According to r2SCAN+rVV10, the etch step (*O)3SiF + CF4(g) → (*O)2SiF2 + *OCF3 (CF4 breaking the Si-O back bond) on a-SiO2 with a surface fluorine concentration of 4.1 at./nm² (Si site, starting coordination 1 F (1.56 Å) + 3 O (1.61, 1.62, 1.64 Å), rupture of the 1.64 Å bond, lateral cell area 1.45 nm²) (remark: this method missed its lab check on barriers; one patch of a glass that a learned potential made; one site of one small amorphous model; the surface is metastable, as it has a lower form) has a reaction barrier measured from the adsorbed initial state of 3.32 eV, a transition-state energy relative to the separated reactants of 2.98 eV, an Ea (reverse) of 4.38 eV and an overall forward barrier (maximum energy rise between any two states in reaction order) of 3.32 eV.